Calculated properties

When CdZn3Se4 (P-43m) is calculated with r²SCAN+rVV10, the crystal density is 5.44 g cm⁻³, the formation energy with respect to competing phases is 14 meV per atom and the cohesive energy per atom is 2.94 eV atom⁻¹.